Computed values

Ti$_{3}$FePdNi$_{3}$ (space group P4mm) by HSE06 => electronic DOS in a window of about ±0.2 eV centered on the Fermi energy 0.467 states/eV per atom, spin polarisation near the Fermi level 47.45 %, largest local spin magnetic moment μ$_{spin}$ 3.421 μB
TiIr$_{2}$Al$_{5}$ (space group I4/mmm) by r2SCAN+rVV10 => electronic DOS in a window of about ±0.2 eV centered on the Fermi energy 0.387 states/eV per atom
hexagonal yttrium disilicide by LDA+SOC => electronic DOS in a window of about ±0.2 eV centered on the Fermi energy 0.583 states/eV per atom, Fermi-surface average of v$_{F}$ 6.996 10⁵ m/s
Sc$_{5}$FePd$_{4}$ (space group P4/mmm) by r2SCAN+rVV10 => electronic DOS in a window of about ±0.2 eV centered on the Fermi energy 0.472 states/eV per atom
hexagonal Ni$_{2}$In by r2SCAN => electronic DOS in a window of about ±0.2 eV centered on the Fermi energy 0.643 states/eV per atom
AuZn$_{2}$Ga (space group P4/mmm) by r2SCAN => electronic DOS in a window of about ±0.2 eV centered on the Fermi energy 0.266 states/eV per atom, Fermi-surface average of v$_{F}$ 10.22 10⁵ m/s
ScPo (scandium polonide) (space group P6$_{3}$/mmc) by HSE06 => electronic DOS in a window of about ±0.2 eV centered on the Fermi energy 0.700 states/eV per atom
ordered Ba$_{0.5}$Sr$_{0.5}$RuO$_{3}$ (space group Imm2) by LDA => electronic DOS in a window of about ±0.2 eV centered on the Fermi energy 0.709 states/eV per atom, spin polarisation near the Fermi level 1.64 %, largest local spin magnetic moment μ$_{spin}$ 0.888 μB
PdNiCuIn (space group Pmmm) by N12 => electronic DOS in a window of about ±0.2 eV centered on the Fermi energy 0.304 states/eV per atom, Fermi-surface average of v$_{F}$ 5.118 10⁵ m/s
ZrAl$_{6}$ (space group C2/m), with the lattice vectors of TiAl$_{6}$ by HSE06 => electronic DOS in a window of about ±0.2 eV centered on the Fermi energy 0.457 states/eV per atom
Zr3TiAs4 (space group P3m1) by OFR2 => electronic DOS in a window of about ±0.2 eV centered on the Fermi energy 0.376 states/eV per atom
Ca$_{2}$PdAu$_{3}$Cd$_{2}$ (space group P3m1) by HSEsol+SOC => electronic DOS in a window of about ±0.2 eV centered on the Fermi energy 0.381 states/eV per atom
4H-Ag (space group P63/mmc) by SCAN => electronic DOS in a window of about ±0.2 eV centered on the Fermi energy 0.265 states/eV per atom, Fermi-surface average of v$_{F}$ 14.32 10⁵ m/s
Ca$_{2}$ZrS$_{2}$Se$_{2}$ (space group I4/mmm), at 3 gigapascals by LDA => electronic DOS in a window of about ±0.2 eV centered on the Fermi energy 0.112 states/eV per atom
MnPdNi (space group C2/m), at 5 gigapascals by r2SCAN => electronic DOS in a window of about ±0.2 eV centered on the Fermi energy 0.499 states/eV per atom, spin polarisation near the Fermi level -44.33 %, largest local spin magnetic moment μ$_{spin}$ 3.870 μB
WReSeS$_{3}$, free-standing 2D crystal, uniaxial Δa/a$_{0}$ = +1%, with a the shortest lattice vector by LDA => electronic DOS in a window of about ±0.2 eV centered on the Fermi energy 0.545 states/eV per atom
LaPt2Sn2 (space group P4/nmm) by MS-B86bl => electronic DOS in a window of about ±0.2 eV centered on the Fermi energy 0.527 states/eV per atom
CaCuOSe (space group P4/nmm), with the lattice vectors of CaCuOTe by WC (remark: doubtful) => electronic DOS in a window of about ±0.2 eV centered on the Fermi energy 0.973 states/eV per atom
LaPo (space group Fm-3m) by optB88-vdW => electronic DOS in a window of about ±0.2 eV centered on the Fermi energy 0.846 states/eV per atom, Fermi-surface average of v$_{F}$ 5.392 10⁵ m/s, Hill shear modulus 18.20 GPa, modulus of elasticity (Hill average) 48.78 GPa, C$_{11}$ 132.2 GPa, C$_{12}$ 10.15 GPa
Pb$_{4}$SiC$_{5}$ (space group R3m) by HSE06 => electronic DOS in a window of about ±0.2 eV centered on the Fermi energy 0.281 states/eV per atom
TaZr$_{2}$TiN$_{2}$ (space group Amm2) by r2SCAN => electronic DOS in a window of about ±0.2 eV centered on the Fermi energy 0.418 states/eV per atom
Zr$_{4}$WN$_{4}$ (space group I4/m) by r2SCAN+rVV10 => electronic DOS in a window of about ±0.2 eV centered on the Fermi energy 0.188 states/eV per atom
Cd$_{7}$Cu (space group Fmmm) by HSE06 (remark: doubtful: it relaxed to a cell whose proportions differ from the given one's by over 8%) => electronic DOS in a window of about ±0.2 eV centered on the Fermi energy 0.299 states/eV per atom
CrCd3Te4 (space group P-43m) by MGGAC => electronic DOS in a window of about ±0.2 eV centered on the Fermi energy 0.654 states/eV per atom, spin polarisation near the Fermi level 100 %, largest local spin magnetic moment μ$_{spin}$ 3.922 μB
NiCuAl$_{3}$ (space group Imm2) by PBEsol => electronic DOS in a window of about ±0.2 eV centered on the Fermi energy 0.291 states/eV per atom
Zr4FeNi (space group I422) by r2SCAN => electronic DOS in a window of about ±0.2 eV centered on the Fermi energy 1.082 states/eV per atom, Hill shear modulus 25.77 GPa, modulus of elasticity (Hill average) 72.14 GPa, C$_{11}$ 165.6 GPa, C$_{12}$ 150.1 GPa, C$_{13}$ 75.17 GPa
FeRhNi$_{2}$ (space group P4/mmm) by WC => electronic DOS in a window of about ±0.2 eV centered on the Fermi energy 0.819 states/eV per atom, Fermi-surface average of v$_{F}$ 3.223 10⁵ m/s, spin polarisation near the Fermi level -11.38 %, largest local spin magnetic moment μ$_{spin}$ 2.920 μB
Cu4In2Sn (space group R-3m) by PBEsol (remark: doubtful) => electronic DOS in a window of about ±0.2 eV centered on the Fermi energy 0.259 states/eV per atom
La$_{4}$BiAs$_{2}$Te (space group P2/m) by r2SCAN+SOC => electronic DOS in a window of about ±0.2 eV centered on the Fermi energy 0.332 states/eV per atom
TaNbW2 (space group Pmmm), +1.5% biaxial strain in the (001) plane by SG4 => electronic DOS in a window of about ±0.2 eV centered on the Fermi energy 0.703 states/eV per atom, Fermi-surface average of v$_{F}$ 6.611 10⁵ m/s, energy relative to the unstrained structure 6.536 meV atom⁻¹, mean in-plane stress (negative in compression) 4.461 GPa
Hg$_{4}$SnS$_{3}$Te$_{2}$ (space group R3m) by rev-vdW-DF2 => electronic DOS in a window of about ±0.2 eV centered on the Fermi energy 0.346 states/eV per atom
MnFe$_{2}$Pt$_{2}$Pd (space group P4/mmm), with the lattice vectors of MnFe$_{2}$Pt$_{2}$Ni by AM05 => electronic DOS in a window of about ±0.2 eV centered on the Fermi energy 0.892 states/eV per atom, spin polarisation near the Fermi level -13.54 %, largest local spin magnetic moment μ$_{spin}$ 3.337 μB